We ran HSE06 at r2SCAN's lattice on Be on Hf's site in monoclinic HfO2 (space group P21/c) (charge -2, C1 symmetry) and found that its average Be–O bond length over 3 bonds to the defect Be is 1.551 angstrom.